First-principles data

crystal & system & functional & remark & ¹⁷O QCC (C_Q) [MHz] & ηQ \\
\hline
amorphous indium gallium zinc oxide with an atomic ratio of In:Ga:Zn = 2:1:3 & O atom (bonded to 1 In and 3 Zn at 1.90 to 2.06 Å), defect-free, quenched sample 3 & DFT (r2SCAN) & such values missed their lab check; a learned potential made the glass & 1.71 & 0.79 \\